Relaxed structures from a DFT study of Ce in place of Zr at the 180° domain wall on (010) in polar orthorhombic (Pca21) ZrO2

They can include metastable forms and reference structures, such as a clean host or a free molecule. Learned potentials proposed many of the starting structures, and made any amorphous part.

The defect with the wall at one place (CeO112Zr55), relaxed in r2SCAN+rVV10:
168
Lattice="5.0826 5.2714 0 -5.0826 5.2714 0 0.0007 0.0002 35.3542" pbc="T T T"
O -1.288 1.376 0.242
O -3.83 6.528 0.242
O 1.253 6.529 0.241
O -1.288 6.648 0.242
Zr 0.014 2.811 1.177
Zr -2.527 5.094 1.177
Zr 2.555 5.093 1.177
Zr 0.014 8.082 1.177
O -3.169 3.304 2.143
O 1.913 3.304 2.143
O -0.628 4.601 2.143
O -0.628 9.872 2.143
O -0.616 1.963 2.918
O -3.157 5.942 2.919
O 1.925 5.942 2.918
O -0.616 7.234 2.919
Zr 0.039 0.169 3.88
Zr 0.039 5.441 3.879
Zr -2.502 7.735 3.879
Zr 2.58 7.735 3.879
O -1.23 3.875 4.841
O -3.771 4.03 4.841
O 1.312 4.029 4.841
O -1.23 9.146 4.841
O 1.313 1.394 5.259
O -1.229 6.511 5.26
O 3.854 6.511 5.259
O 1.313 6.665 5.259
Zr 0.041 2.805 6.217
Zr -2.5 5.099 6.217
Zr 2.582 5.099 6.217
Zr 0.041 8.077 6.217
O -3.152 3.306 7.182
O 1.93 3.306 7.182
O -0.611 4.598 7.182
O -0.611 9.87 7.182
O -0.618 1.965 7.958
O -3.16 5.939 7.958
O 1.923 5.939 7.958
O -0.618 7.237 7.958
Zr 0.025 0.175 8.919
Zr 0.025 5.446 8.919
Zr -2.516 7.73 8.919
Zr 2.567 7.73 8.919
O 1.266 3.894 9.859
O -1.275 4.011 9.859
O 3.808 4.011 9.859
O 1.266 9.165 9.859
O 1.295 1.375 10.304
O -1.247 6.529 10.304
O 3.836 6.529 10.304
O 1.295 6.647 10.304
Zr -0.006 2.811 11.24
Zr -2.547 5.095 11.24
Zr 2.536 5.094 11.24
Zr -0.006 8.081 11.24
O -1.901 3.306 12.207
O 3.182 3.306 12.207
O 0.641 4.598 12.208
O 0.641 9.87 12.207
O 0.629 1.963 12.98
O -1.912 5.942 12.979
O 3.172 5.943 12.979
O 0.63 7.234 12.979
Zr -0.026 0.168 13.94
Zr -0.026 5.44 13.942
Zr -2.567 7.737 13.942
Zr 2.515 7.736 13.941
O 1.245 3.87 14.914
O -1.297 4.035 14.912
O 3.785 4.035 14.91
O 1.245 9.142 14.909
O -1.297 1.402 15.319
O -3.839 6.503 15.316
O 1.245 6.501 15.317
O -1.298 6.674 15.318
Zr -0.019 2.798 16.284
Zr -2.563 5.104 16.284
Zr 2.525 5.105 16.286
Zr -0.019 8.075 16.283
O -1.873 3.327 17.271
O 0.672 4.574 17.277
O -1.872 8.597 17.273
O 0.662 9.855 17.267
O 0.663 1.944 18.001
O -1.87 5.962 17.999
O 3.207 5.953 18.008
O 0.672 7.212 17.992
Zr -0.013 0.158 18.995
Zr -0.017 5.444 18.974
Zr -2.565 7.741 18.983
Zr 2.53 7.74 18.983
O 1.259 9.134 19.926
O 1.253 3.871 19.97
O -1.282 4.04 19.955
O 3.789 4.031 19.979
O -1.296 1.401 20.374
O -3.829 6.502 20.352
O 1.24 6.511 20.359
O -1.297 6.689 20.361
Zr -0.025 2.817 21.335
Zr -2.522 5.113 21.328
Zr 2.498 5.103 21.329
Zr -0.01 8.067 21.329
O -4.328 4.558 22.236
O 0.651 4.612 22.32
O -1.843 3.354 22.358
O 3.298 3.428 22.427
O 0.726 1.998 23.022
O 3.062 6.04 23.043
O -1.894 5.989 23.066
O 0.608 7.27 23.1
Ce -0.084 0.114 24.01
Zr -0.04 5.439 24.067
Zr -2.567 7.746 24.097
Zr 2.477 7.777 24.078
O 1.201 3.875 25.046
O -1.328 4.063 25.065
O 3.706 3.993 25.157
O 1.24 9.079 25.152
O -1.364 1.44 25.475
O 1.206 6.483 25.451
O -3.83 6.561 25.511
O -1.311 6.665 25.456
Zr -0.043 2.804 26.443
Zr -2.586 5.11 26.462
Zr 2.463 5.115 26.474
Zr -0.059 8.043 26.483
O 0.641 4.578 27.444
O -1.883 3.342 27.459
O 3.183 3.33 27.482
O 0.64 9.852 27.451
O 0.634 1.949 28.178
O -1.883 5.972 28.167
O 3.186 5.968 28.171
O 0.663 7.202 28.174
Zr -0.046 0.166 29.157
Zr -0.045 5.433 29.17
Zr -2.593 7.74 29.169
Zr 2.508 7.747 29.162
O 1.219 3.869 30.137
O -1.32 4.043 30.141
O 3.763 4.043 30.142
O 1.222 9.136 30.133
O -1.322 1.405 30.539
O -3.865 6.501 30.542
O 1.22 6.505 30.54
O -1.32 6.671 30.538
Zr -0.048 2.803 31.512
Zr -2.591 5.102 31.511
Zr 2.495 5.104 31.509
Zr -0.047 8.076 31.507
O -1.928 3.308 32.477
O 3.153 3.307 32.475
O 0.613 4.596 32.477
O 0.614 9.866 32.477
O 0.626 1.963 33.246
O -1.916 5.942 33.246
O 3.168 5.942 33.246
O 0.625 7.235 33.245
Zr -0.02 0.175 34.212
Zr -0.02 5.447 34.211
Zr -2.561 7.73 34.211
Zr 2.521 7.73 34.212
O -1.26 3.894 35.15
O -3.801 4.011 35.151
O 1.282 4.011 35.15
O -1.26 9.166 35.15

The defect with the wall at one place (CeO112Zr55), relaxed in r2SCAN+rVV10:
168
Lattice="5.0826 5.2714 0 -5.0826 5.2714 0 0.0007 0.0002 35.3542" pbc="T T T"
O -1.234 1.375 0.213
O -3.776 6.529 0.213
O 1.307 6.529 0.213
O -1.234 6.646 0.213
Zr 0.066 2.81 1.148
Zr -2.475 5.094 1.148
Zr 2.607 5.094 1.148
Zr 0.066 8.081 1.148
O -3.122 3.305 2.116
O 1.961 3.305 2.116
O -0.581 4.598 2.117
O -0.58 9.869 2.115
O -0.569 1.962 2.888
O -3.111 5.942 2.887
O 1.972 5.942 2.888
O -0.569 7.233 2.888
Zr 0.087 0.168 3.849
Zr -2.454 7.735 3.85
Zr 0.087 5.439 3.851
Zr 2.628 7.736 3.85
O -1.183 3.869 4.822
O -3.724 4.035 4.819
O 1.358 4.034 4.821
O -1.184 9.141 4.818
O -1.183 1.231 5.225
O -1.183 6.5 5.226
O -3.724 6.672 5.228
O 1.359 6.673 5.226
Zr 0.081 2.797 6.192
Zr -2.463 5.104 6.195
Zr 2.625 5.103 6.193
Zr 0.081 8.074 6.192
O -3.148 3.324 7.182
O 1.935 3.326 7.18
O -0.61 4.573 7.186
O -0.6 9.854 7.176
O -0.601 1.942 7.91
O -3.144 5.952 7.917
O 1.932 5.961 7.908
O -0.61 7.211 7.9
Zr 0.075 0.157 8.904
Zr 0.079 5.443 8.883
Zr -2.468 7.739 8.892
Zr 2.628 7.739 8.891
O -1.197 9.133 9.834
O -1.191 3.87 9.879
O -3.727 4.029 9.888
O 1.344 4.039 9.864
O -1.177 6.51 10.268
O 3.892 6.501 10.26
O -3.724 6.671 10.284
O 1.36 6.688 10.269
Zr 0.089 2.816 11.245
Zr -2.435 5.102 11.237
Zr 2.584 5.112 11.237
Zr 0.073 8.066 11.238
O 4.393 4.558 12.143
O -0.587 4.611 12.228
O -3.235 3.428 12.336
O 1.907 3.353 12.267
O -0.661 1.996 12.931
O -2.996 6.038 12.953
O 1.958 5.988 12.974
O -0.543 7.269 13.01
Ce -4.934 5.383 13.918
Zr 0.103 5.438 13.976
Zr 2.631 7.745 14.006
Zr -2.413 7.776 13.987
O -1.137 3.874 14.954
O 1.392 4.061 14.973
O -3.642 3.991 15.066
O -1.176 9.078 15.061
O -1.188 1.288 15.42
O -1.141 6.482 15.36
O -3.654 6.71 15.384
O 1.375 6.663 15.365
Zr 0.108 2.803 16.353
Zr -2.399 5.113 16.384
Zr 2.65 5.11 16.37
Zr 0.123 8.041 16.392
O -3.119 3.329 17.391
O 1.947 3.34 17.368
O -0.577 4.576 17.353
O -0.576 9.85 17.36
O -0.57 1.947 18.087
O -3.122 5.966 18.08
O 1.947 5.97 18.076
O -0.599 7.2 18.083
Zr 0.11 0.164 19.065
Zr 0.109 5.432 19.079
Zr -2.444 7.745 19.07
Zr 2.657 7.739 19.078
O -1.155 3.868 20.045
O 1.384 4.041 20.05
O -1.158 9.134 20.042
O -3.699 4.041 20.051
O -1.156 6.503 20.449
O -3.696 6.675 20.448
O 1.384 6.669 20.447
O -1.153 1.228 20.451
Zr 0.112 2.801 21.42
Zr -2.431 5.103 21.418
Zr 2.655 5.1 21.42
Zr 0.11 8.074 21.416
O -3.089 3.306 22.384
O 1.992 3.307 22.385
O -0.549 4.594 22.385
O -0.55 9.865 22.385
O -0.562 1.961 23.155
O -3.105 5.941 23.155
O 1.98 5.94 23.155
O -0.562 7.233 23.154
Zr 0.083 0.174 24.121
Zr 0.083 5.446 24.119
Zr -2.458 7.728 24.12
Zr 2.624 7.729 24.12
O 1.323 3.893 25.059
O -1.219 4.01 25.059
O 3.864 4.01 25.059
O 1.322 9.165 25.059
O -1.191 1.256 25.505
O -1.191 6.527 25.504
O -3.732 6.647 25.504
O 1.35 6.647 25.504
Zr 0.048 2.81 26.439
Zr -2.493 5.093 26.44
Zr 2.589 5.093 26.44
Zr 0.048 8.082 26.44
O -1.852 3.303 27.406
O -4.393 4.6 27.406
O 0.689 4.6 27.406
O -1.852 8.575 27.406
O 0.677 1.962 28.181
O -1.864 5.941 28.181
O 3.218 5.941 28.181
O 0.677 7.233 28.181
Zr 0.022 0.169 29.142
Zr 0.022 5.44 29.142
Zr -2.519 7.735 29.142
Zr 2.564 7.735 29.142
O 1.291 3.874 30.104
O -1.251 4.029 30.104
O 3.832 4.029 30.104
O 1.291 9.146 30.104
O -1.252 1.393 30.522
O -3.793 6.51 30.522
O 1.29 6.51 30.522
O -1.252 6.665 30.522
Zr 0.02 2.805 31.48
Zr -2.521 5.099 31.48
Zr 2.561 5.099 31.48
Zr 0.02 8.076 31.48
O -1.869 3.306 32.444
O -4.411 4.598 32.444
O 0.672 4.598 32.444
O -1.869 8.577 32.444
O 0.68 1.964 33.22
O -1.862 5.939 33.22
O 3.221 5.939 33.22
O 0.68 7.236 33.22
Zr 0.036 0.174 34.182
Zr 0.036 5.446 34.182
Zr -2.506 7.729 34.182
Zr 2.577 7.729 34.182
O -1.205 3.893 35.121
O -3.747 4.01 35.121
O 1.336 4.011 35.121
O -1.205 9.164 35.121

The defect with the wall at one place (CeO112Zr55), relaxed in r2SCAN+rVV10:
168
Lattice="5.0826 5.2714 0 -5.0826 5.2714 0 0.0007 0.0002 35.3542" pbc="T T T"
O -1.283 1.375 0.23
O -3.824 6.527 0.23
O 1.259 6.527 0.23
O -1.282 6.646 0.23
Zr 0.02 2.81 1.164
Zr -2.521 5.092 1.165
Zr 2.561 5.092 1.164
Zr 0.02 8.081 1.164
O -3.163 3.302 2.13
O 1.92 3.303 2.13
O -0.622 4.599 2.13
O -0.621 9.871 2.13
O -0.609 1.961 2.906
O -3.15 5.94 2.906
O 1.932 5.941 2.906
O -0.609 7.233 2.906
Zr 0.046 0.168 3.867
Zr 0.046 5.439 3.866
Zr -2.496 7.734 3.867
Zr 2.587 7.734 3.867
O -1.223 3.874 4.828
O -3.764 4.028 4.828
O 1.319 4.028 4.828
O -1.223 9.145 4.828
O 1.32 1.393 5.246
O -1.222 6.51 5.246
O 3.861 6.51 5.247
O 1.32 6.664 5.246
Zr 0.048 2.804 6.204
Zr -2.493 5.098 6.204
Zr 2.589 5.098 6.204
Zr 0.048 8.075 6.204
O -3.145 3.305 7.168
O 1.937 3.305 7.169
O -0.604 4.598 7.169
O -0.604 9.869 7.168
O -0.612 1.964 7.945
O -3.153 5.939 7.944
O 1.93 5.938 7.944
O -0.611 7.236 7.945
Zr 0.032 0.174 8.905
Zr 0.032 5.445 8.907
Zr -2.509 7.729 8.906
Zr 2.573 7.728 8.906
O 1.273 3.893 9.847
O -1.268 4.01 9.845
O 3.814 4.011 9.844
O 1.274 9.165 9.843
O 1.301 1.375 10.29
O -1.241 6.527 10.291
O 3.843 6.528 10.292
O 1.301 6.646 10.29
Zr 0 2.808 11.226
Zr -2.543 5.093 11.225
Zr 2.544 5.094 11.228
Zr 0.001 8.084 11.225
O -1.896 3.304 12.191
O 0.649 4.595 12.197
O -1.896 8.574 12.192
O 0.64 9.875 12.187
O 0.63 1.961 12.968
O -1.902 5.942 12.966
O 3.174 5.933 12.974
O 0.639 7.229 12.959
Zr -0.015 0.161 13.94
Zr -0.019 5.447 13.918
Zr -2.567 7.734 13.926
Zr 2.528 7.734 13.927
O 1.254 3.877 14.905
O -1.281 4.03 14.89
O 3.791 4.021 14.915
O 1.261 9.141 14.86
O -1.294 1.394 15.322
O -3.827 6.506 15.299
O 1.242 6.515 15.306
O -1.295 6.682 15.308
Zr -0.024 2.817 16.274
Zr -2.52 5.109 16.267
Zr 2.5 5.1 16.267
Zr -0.008 8.067 16.268
O -4.33 4.558 17.172
O -1.846 3.351 17.297
O 0.649 4.61 17.257
O 3.298 3.428 17.366
O 0.721 1.997 17.964
O -1.898 5.986 18.007
O 3.055 6.036 17.986
O 0.603 7.27 18.042
Ce -0.087 0.111 18.949
Zr -0.041 5.438 19.007
Zr -2.568 7.745 19.037
Zr 2.475 7.775 19.019
O 1.199 3.874 19.985
O -1.33 4.061 20.004
O 3.705 3.991 20.098
O 1.238 9.078 20.093
O -1.366 1.438 20.415
O 1.204 6.481 20.392
O -1.312 6.663 20.395
O -3.832 6.559 20.451
Zr -0.045 2.801 21.384
Zr -2.587 5.11 21.401
Zr 2.462 5.113 21.415
Zr -0.06 8.04 21.424
O -1.881 3.342 22.401
O 3.186 3.331 22.425
O 0.643 4.574 22.386
O 0.643 9.848 22.394
O 0.634 1.945 23.116
O -1.883 5.971 23.105
O 3.186 5.967 23.109
O 0.663 7.198 23.112
Zr -0.051 0.162 24.096
Zr -0.05 5.429 24.11
Zr -2.598 7.74 24.108
Zr 2.503 7.747 24.101
O 1.214 3.861 25.084
O -1.325 4.046 25.088
O 3.758 4.047 25.09
O 1.218 9.128 25.081
O -1.327 1.411 25.476
O -3.869 6.491 25.478
O 1.216 6.494 25.477
O -1.324 6.677 25.474
Zr -0.048 2.795 26.456
Zr -2.591 5.105 26.456
Zr 2.494 5.107 26.455
Zr -0.047 8.069 26.452
O -1.897 3.325 27.445
O 3.184 3.325 27.444
O 0.644 4.574 27.445
O 0.645 9.845 27.445
O 0.648 1.939 28.167
O -1.895 5.961 28.167
O 3.19 5.961 28.166
O 0.647 7.211 28.166
Zr -0.04 0.163 29.155
Zr -0.04 5.435 29.154
Zr -2.581 7.739 29.154
Zr 2.5 7.738 29.154
O 1.226 3.865 30.125
O -1.315 4.037 30.125
O 3.767 4.037 30.125
O 1.226 9.136 30.126
O -1.317 1.399 30.53
O -3.858 6.503 30.531
O 1.225 6.503 30.53
O -1.317 6.67 30.53
Zr -0.042 2.802 31.498
Zr -2.583 5.1 31.498
Zr 2.499 5.1 31.498
Zr -0.042 8.073 31.498
O -1.924 3.307 32.464
O 3.159 3.307 32.464
O 0.617 4.595 32.464
O 0.617 9.866 32.464
O 0.63 1.962 33.235
O -1.911 5.94 33.235
O 3.171 5.94 33.235
O 0.63 7.233 33.235
Zr -0.014 0.174 34.2
Zr -0.014 5.445 34.2
Zr -2.556 7.728 34.2
Zr 2.527 7.728 34.2
O -1.254 3.892 35.138
O -3.795 4.01 35.138
O 1.287 4.01 35.138
O -1.254 9.164 35.138

The defect with the wall at one place (CeO112Zr55), relaxed in r2SCAN+rVV10:
168
Lattice="5.0826 5.2714 0 -5.0826 5.2714 0 0.0007 0.0002 35.3542" pbc="T T T"
O -1.285 1.374 0.229
O -3.826 6.527 0.229
O 1.257 6.527 0.229
O -1.285 6.646 0.229
Zr 0.017 2.809 1.165
Zr -2.524 5.093 1.165
Zr 2.559 5.093 1.165
Zr 0.017 8.08 1.165
O -3.169 3.304 2.133
O 1.914 3.304 2.133
O -0.627 4.597 2.133
O -0.627 9.869 2.133
O -0.613 1.959 2.904
O -3.155 5.941 2.904
O 1.928 5.941 2.904
O -0.613 7.231 2.904
Zr 0.046 0.166 3.867
Zr 0.045 5.437 3.867
Zr -2.496 7.735 3.867
Zr 2.587 7.735 3.867
O -1.222 3.867 4.836
O -3.764 4.033 4.837
O 1.319 4.033 4.836
O -1.222 9.139 4.837
O 1.319 1.4 5.243
O -1.222 6.501 5.243
O 3.861 6.501 5.243
O 1.319 6.671 5.243
Zr 0.044 2.799 6.209
Zr -2.497 5.102 6.209
Zr 2.585 5.101 6.209
Zr 0.044 8.07 6.21
O -3.179 3.322 7.197
O 1.903 3.322 7.197
O -0.638 4.578 7.196
O -0.639 9.849 7.197
O -0.637 1.942 7.926
O -3.178 5.959 7.926
O 1.906 5.958 7.926
O -0.636 7.213 7.927
Zr 0.048 0.164 8.909
Zr 0.049 5.433 8.911
Zr -2.493 7.737 8.91
Zr 2.59 7.737 8.91
O -1.215 3.864 9.878
O -3.759 4.036 9.877
O 1.326 4.034 9.881
O -1.216 9.137 9.883
O 1.327 1.397 10.286
O -1.214 6.503 10.287
O 3.869 6.502 10.288
O 1.327 6.665 10.287
Zr 0.053 2.799 11.255
Zr -2.487 5.098 11.251
Zr 2.598 5.097 11.253
Zr 0.057 8.074 11.252
O -3.131 3.295 12.204
O 1.935 3.307 12.219
O -0.6 4.594 12.217
O -0.601 9.863 12.228
O -0.605 1.958 12.997
O -3.15 5.937 12.987
O 1.929 5.936 12.993
O -0.613 7.23 12.987
Zr 0.034 5.449 13.947
Zr 2.581 7.725 13.948
Zr 0.041 0.166 13.971
Zr -2.51 7.727 13.95
O 1.28 3.9 14.902
O -1.257 4.008 14.889
O 3.815 3.994 14.911
O 1.289 9.157 14.853
O 1.309 1.385 15.333
O -1.235 6.538 15.339
O 1.302 6.65 15.34
O 3.843 6.521 15.358
Zr -0.004 2.824 16.276
Zr -2.505 5.09 16.277
Zr 2.516 5.09 16.274
Zr 0.007 8.072 16.268
O -4.37 4.595 17.133
O 0.616 4.633 17.236
O -1.878 3.324 17.277
O 3.262 3.401 17.343
O 0.683 2.025 18.003
O -1.935 5.964 18.037
O 3.018 6.006 18.024
O 0.573 7.296 18.068
Ce -0.078 0.12 18.954
Zr -0.038 5.445 19.012
Zr -2.567 7.742 19.044
Zr 2.478 7.767 19.028
O 1.209 3.886 19.984
O -1.32 4.053 20
O 3.714 3.985 20.091
O 1.248 9.087 20.091
O -1.357 1.433 20.427
O 1.211 6.49 20.4
O -1.305 6.658 20.404
O -3.824 6.567 20.462
Zr -0.037 2.807 21.385
Zr -2.578 5.109 21.401
Zr 2.47 5.114 21.414
Zr -0.052 8.045 21.423
O -1.879 3.342 22.399
O 3.187 3.331 22.421
O 0.645 4.579 22.385
O 0.644 9.852 22.391
O 0.633 1.95 23.12
O -1.883 5.971 23.108
O 3.184 5.966 23.114
O 0.662 7.203 23.115
Zr -0.047 0.165 24.096
Zr -0.046 5.432 24.111
Zr -2.594 7.741 24.108
Zr 2.507 7.748 24.102
O 1.218 3.864 25.084
O -1.321 4.047 25.088
O 3.762 4.047 25.089
O 1.222 9.131 25.08
O -1.323 1.412 25.476
O -3.865 6.494 25.478
O 1.22 6.497 25.477
O -1.32 6.678 25.475
Zr -0.045 2.798 26.456
Zr -2.588 5.106 26.455
Zr 2.498 5.108 26.454
Zr -0.043 8.071 26.451
O -1.895 3.327 27.444
O 3.186 3.326 27.443
O 0.647 4.577 27.444
O 0.647 9.847 27.444
O 0.649 1.941 28.166
O -1.893 5.962 28.166
O 3.192 5.963 28.166
O 0.648 7.213 28.165
Zr -0.039 0.164 29.154
Zr -0.039 5.436 29.153
Zr -2.58 7.74 29.153
Zr 2.502 7.74 29.154
O 1.227 3.866 30.125
O -1.315 4.038 30.125
O 3.768 4.038 30.125
O 1.227 9.137 30.125
O -1.316 1.399 30.53
O -3.857 6.504 30.53
O 1.225 6.504 30.529
O -1.316 6.671 30.53
Zr -0.042 2.803 31.497
Zr -2.583 5.101 31.497
Zr 2.499 5.101 31.497
Zr -0.042 8.074 31.498
O -1.924 3.307 32.463
O 3.158 3.307 32.463
O 0.617 4.596 32.463
O 0.617 9.867 32.463
O 0.629 1.963 33.234
O -1.912 5.94 33.234
O 3.17 5.94 33.234
O 0.629 7.234 33.234
Zr -0.016 0.174 34.199
Zr -0.016 5.445 34.199
Zr -2.557 7.729 34.199
Zr 2.525 7.729 34.199
O -1.256 3.892 35.138
O -3.797 4.01 35.138
O 1.285 4.01 35.138
O -1.256 9.164 35.138

The defect with the wall at one place (CeO112Zr55), relaxed in r2SCAN+rVV10:
168
Lattice="5.0826 5.2714 0 -5.0826 5.2714 0 0.0007 0.0002 35.3542" pbc="T T T"
O -1.228 1.375 0.225
O -3.769 6.528 0.225
O 1.314 6.528 0.225
O -1.228 6.646 0.225
Zr 0.073 2.809 1.161
Zr -2.468 5.094 1.161
Zr 2.614 5.094 1.161
Zr 0.073 8.081 1.161
O -3.115 3.305 2.128
O 1.967 3.305 2.128
O -0.574 4.598 2.128
O -0.574 9.869 2.128
O -0.563 1.962 2.9
O -3.104 5.942 2.9
O 1.979 5.942 2.9
O -0.563 7.233 2.9
Zr 0.093 0.168 3.862
Zr 0.093 5.439 3.862
Zr -2.448 7.736 3.862
Zr 2.635 7.736 3.862
O -1.177 3.869 4.832
O -3.718 4.034 4.832
O 1.364 4.034 4.832
O -1.177 9.14 4.832
O -1.177 1.23 5.238
O -1.177 6.501 5.238
O -3.718 6.673 5.238
O 1.364 6.673 5.238
Zr 0.087 2.799 6.205
Zr -2.455 5.104 6.205
Zr 2.628 5.104 6.205
Zr 0.087 8.07 6.205
O -3.143 3.327 7.194
O 1.94 3.327 7.195
O -0.602 4.577 7.195
O -0.602 9.849 7.194
O -0.6 1.943 7.92
O -3.143 5.961 7.919
O 1.941 5.961 7.919
O -0.601 7.214 7.919
Zr 0.085 0.163 8.903
Zr 0.086 5.435 8.905
Zr -2.456 7.739 8.904
Zr 2.627 7.741 8.905
O -1.181 3.862 9.884
O -3.722 4.042 9.88
O 1.36 4.042 9.882
O -1.182 9.134 9.88
O -1.18 1.226 10.276
O -1.181 6.496 10.277
O -3.721 6.677 10.279
O 1.361 6.678 10.278
Zr 0.083 2.796 11.251
Zr -2.461 5.105 11.253
Zr 2.627 5.104 11.251
Zr 0.083 8.073 11.25
O -3.146 3.324 12.239
O 1.937 3.325 12.237
O -0.609 4.573 12.245
O -0.598 9.855 12.234
O -0.603 1.942 12.966
O -3.147 5.952 12.974
O 1.93 5.962 12.965
O -0.612 7.21 12.957
Zr 0.076 5.444 13.941
Zr -2.471 7.737 13.95
Zr 2.625 7.739 13.949
Zr 0.072 0.158 13.963
O -1.194 3.873 14.932
O -3.73 4.024 14.938
O 1.342 4.034 14.912
O -1.2 9.136 14.886
O -1.193 1.238 15.32
O -1.18 6.517 15.328
O -3.726 6.663 15.344
O 1.357 6.681 15.332
Zr 0.091 2.818 16.3
Zr -2.433 5.096 16.29
Zr 2.586 5.105 16.287
Zr 0.073 8.069 16.292
O -0.654 9.86 17.168
O 1.948 3.329 17.289
O -0.555 4.629 17.259
O -3.207 3.411 17.37
O -0.636 2.024 18.012
O -2.973 6.019 18.029
O 1.97 5.961 18.046
O -0.525 7.296 18.09
Ce -4.94 5.379 18.972
Zr 0.066 5.449 19.036
Zr -2.439 7.772 19.047
Zr 2.608 7.711 19.056
O 1.313 3.908 19.983
O -1.217 4.019 19.988
O 1.376 9.085 20.108
O -1.245 9.237 20.064
O -1.184 6.528 20.433
O 1.335 6.602 20.43
O -1.22 1.308 20.476
O -3.685 6.674 20.455
Zr 0.057 2.812 21.382
Zr -2.465 5.089 21.413
Zr 2.586 5.105 21.403
Zr 0.046 8.045 21.423
O -1.804 3.327 22.392
O -4.374 4.599 22.37
O 0.712 4.598 22.367
O -1.828 8.588 22.397
O 0.7 1.958 23.126
O 3.234 5.948 23.14
O -1.823 5.957 23.134
O 0.716 7.222 23.141
Zr 0.032 0.166 24.095
Zr 0.039 5.432 24.11
Zr -2.512 7.738 24.108
Zr 2.585 7.74 24.109
O 1.3 3.868 25.078
O -1.238 4.04 25.084
O 3.843 4.039 25.082
O 1.303 9.138 25.074
O -1.239 1.406 25.482
O -3.784 6.499 25.477
O 1.302 6.501 25.484
O -1.239 6.673 25.481
Zr 0.036 8.072 26.448
Zr 0.035 2.799 26.453
Zr -2.509 5.106 26.45
Zr 2.579 5.105 26.451
O -1.823 3.325 27.439
O -4.364 4.579 27.438
O 0.72 4.579 27.439
O -1.823 8.595 27.438
O 0.718 1.942 28.166
O -1.825 5.96 28.167
O 3.26 5.961 28.166
O 0.716 7.215 28.166
Zr 0.031 5.436 29.15
Zr 0.031 0.164 29.151
Zr -2.51 7.74 29.151
Zr 2.571 7.74 29.15
O 1.295 3.866 30.121
O -1.246 4.037 30.121
O 3.837 4.037 30.121
O 1.295 9.138 30.121
O -1.248 1.399 30.527
O -3.789 6.505 30.527
O 1.294 6.505 30.527
O -1.247 6.67 30.527
Zr 0.024 2.803 31.493
Zr -2.517 5.1 31.493
Zr 2.565 5.1 31.493
Zr 0.024 8.075 31.493
O -1.861 3.307 32.459
O -4.402 4.597 32.459
O 0.68 4.597 32.459
O -1.861 8.578 32.459
O 0.689 1.963 33.231
O -1.852 5.941 33.231
O 3.231 5.941 33.231
O 0.69 7.234 33.231
Zr 0.043 0.174 34.194
Zr 0.043 5.445 34.195
Zr -2.499 7.73 34.194
Zr 2.584 7.73 34.195
O -1.199 3.893 35.134
O -3.74 4.01 35.134
O 1.343 4.01 35.134
O -1.199 9.165 35.134
